DFT results

Ag4TeO5 (I4/m) | r²SCAN-L (remark: doubtful: the gap is so narrow that the bands may be crossed or inverted) | calculated electronic band gap 0.02 eV
Fe₂Co₂PtNi (P3̄m1, trigonal) | r2SCAN | calculated electronic band gap 0.00 eV